Ru2NiCuAl2 (#99), pressure: 5 GPa; r²SCAN; change in volume -2.262 %